* clean Si(001)-2×1, with one P atom just under the site, reaction SiH4(g) → SiH3* + H* (dissociative adsorption) at the two atoms of one dimer (bare Si and bare Si), 2.36 nm² cell: RPBE//r²SCAN+rVV10 (remark: r2SCAN+rVV10 missed its lab check on barriers) barrier height referenced to the adsorbed state 0.30 eV, apparent activation energy (TS relative to the separated reactants) 0.39 eV, barrier for the reverse reaction 2.10 eV, ΔE‡_overall, largest rise from any state to a subsequent one 0.39 eV
* Ga3≡N• dangling bond near the Al2O3/Al0.25Ga0.75N(0001) interface, 1.0 Å into the Al0.25Ga0.75N from interface 2, the N face, (000-1), of Al0.25Ga0.75N against Al2O3, total charge 0, reaction: N• + H2 → N-H + H: HSE06 (remark: one path at one site in one model; not checked against measurements) energy change of the reaction (products minus reactants) -0.57 eV
* hydrolysis of the Si–Cl bond in SiH2(SiH3)–Cl (a cluster model of halogen-etched silicon) in aqueous solution, associative pathway in pure water, 3 extra explicit H2O: ωB97M-V/SMD//B3LYP-D4 (remark: this method missed its lab check; the change with temperature is unreliable; rough, as its top isn't a saddle) activation free energy at 80 °C (largest rise from the reactants or any earlier minimum) 30.7 kJ/mol, log₁₀(k_TST/s⁻¹) per bond (pure H₂O, 80 °C) 8.3, activation free energy at 160 °C (largest rise from the reactants or any earlier minimum) 43.0 kJ/mol, log₁₀(k_TST/s⁻¹) per bond (pure H₂O, 160 °C) 7.8
* amorphous SiO2 with 4.1 OH per nm², H2O adsorbed on a full inhibitor layer of 2,2,6,6-tetramethyl-3,5-heptanedione (enol) (bound by Hthd + OH* → C11H19O2* + H2O; 1.4 per nm²), 1.45 nm² cell, gas at 10 Pa: transition-state theory on optB88-vdW//r²SCAN+rVV10 (remark: r2SCAN+rVV10 missed its lab check on layers' densities and losses; one patch of a glass that a learned potential made; the reference surface relaxed to a lower form; the slab has a lower form) log10(equilibrium coverage) of the molecularly adsorbed species at 250 °C, as a fraction of sites and with reactions neglected -7.2
* HfO2 on GaAs(001) with Ga termination, Ga atom (bonded to 1 H at 1.55 Å, 1 O at 1.87 Å and 2 As at 2.43 to 2.44 Å; 0.6 Å into the GaAs from the interface) in a stack: PBEsol ΔSCF on HSE06 geometries (remark: atoms' shifts narrowly missed their lab check; one small model of the interface) Ga 2p chemical shift from the average binding energy in the bulk-like region of the GaAs -0.24 eV, Ga 2p core-level shift in the initial-state approximation, referenced to the mean line inside the GaAs -0.64 eV, final-state screening component of the Ga 2p XPS shift from the mean line in the bulk-like region of the GaAs 0.40 eV
* gas-phase reaction Al(MeCp)I2 → Al(MeCp)I + I: ωB97M-V//PBE0-D3(BJ) (remark: not checked against measurements) ΔH_rxn at 298 K 307.8 kJ/mol
* HfCl4 on the fully Si–H terminated Si(110) surface, intact molecule, surface coverage 0.80 nm^-2: HSE06-D3//r²SCAN+rVV10 (remark: not checked against measurements) adsorbate binding energy Eb (more negative = stronger binding) -0.53 eV
* N vacancy near the interface of SiO2 on Si3N4, at a depth of 0.7 Å in amorphous Si3N4 from interface 1, 3-fold coordinated by Si: HSE06 (remark: one site in one model; a metastable level; the defect moves or rebonds away from this site; this method missed its lab check; includes rebonding) E − EV of amorphous Si3N4 for the vertical 0 → +1 transition 0.50 eV, E(q = +1, geometry of q = 0) − E(q = +1, relaxed geometry) 2.95 eV, mass-weighted displacement ΔQ between charge states +1 and 0 16.6 amu^½ Å
* bare Co(0001), HfCl4 adsorbed on a full inhibitor layer of bis(dimethylamino)dimethylsilane (bound by SiMe2(NMe2)2 → SiC6H17N2* + ½ H2; 0.7 per nm²), 1.47 nm² cell: rev-vdW-DF2//r²SCAN+rVV10 (remark: not checked against measurements) molecular adsorption energy (negative if bound) -2.03 eV
* anatase (TiO2), substitutional Cr impurity at the Ti site, most stable geometry for each charge state: HSE06 (remark: the supercell may bias an open shell's anisotropy; not checked against measurements) change in defect formation energy at -1.5% volumetric strain under hydrostatic deformation, charge state +1, Fermi level at the VBM -22 meV, change in defect formation energy at -2% biaxial strain in the (001) plane for charge state +1, with the Fermi level at the VBM -148 meV, formation energy at -1% strain under [100] uniaxial stress relative to the unstrained crystal, charge state +1, energetically most favourable orientation, Fermi level at the valence band maximum -55 meV
* reaction CCHCHCHC* → CHCHCHC* + C* on Si-terminated hexagonal MoSi2(10-11): rev-vdW-DF2 (remark: this method missed its lab check; the saddle has no imaginary mode on a rigid slab; the surface itself rearranges; the barrier may be too low, as DFT didn't follow the whole path) activation energy (Ea) relative to the adsorbed reactant state 1.64 eV
* amorphous phase of Si4O5N2, one CO2 molecule: r²SCAN on r²SCAN+rVV10 geometries (remark: not checked against measurements; a learned potential made the glass; for the intact gas, which may also react with the glass) median percolation barrier for permeation through 5 glass cells, each measured from the free gas 1.81 eV, median Ea for diffusion (highest transition state on the easiest route through the glass vs. the most stable site, n = 5 cells) 1.99 eV
* amorphous In-Ga-Zn oxide (In:Ga:Zn = 1:1:4), In atom (with a share of the trapped electrons; neighbours O at 2.08, 2.13 and 2.14 Å; nearest metal In at 2.66 Å; 4.4 Å from the defect) at interstitial H (charge -1; as a hydroxyl; nearest metals Zn at 2.2 Å, Zn at 2.3 Å, In at 2.5 Å, Zn at 2.7 Å and Zn at 2.9 Å): LAK ΔSCF on r²SCAN geometries (remark: not checked against measurements; a learned potential made the glass; metals trap two of the electrons, and in HSE06 such forms are almost never as stable as charge +1; includes a lasting rearrangement of the glass; without the cell's charged background, about 0.2 eV higher per unit of positive charge) indium 3d core-level binding energy minus its mean value in the film without defects -0.32 eV
* non-crystalline Al2O3 with fluorine at an areal density of 7.2 atoms/nm², band of the Al-F stretch of F bonded to Al (the higher in wavenumber of 2 such; one mode per cell), computational cell 1.1 nm² in area: rev-vdW-DF2 (remark: one small patch, and a learned potential made the glass) d_avg of the bonds involved in the stretching mode 1.646 Å
* clean MgO(100) surface with an adsorbed Rh_4 cluster, unreacted with the surface: HSE06+D3(BJ)//r²SCAN+rVV10 (remark: the same calculation in r2SCAN+rVV10 missed its lab check) energy of the heaped or upright form less the flat-lying form 0.03 eV
* the gas-phase dissociative electron attachment e⁻ + PdOF → PdO + F⁻: r²SCAN-D4//ωB97X-D3(BJ) (remark: not checked against measurements) 0 K thermochemical limit for the reaction 0.95 eV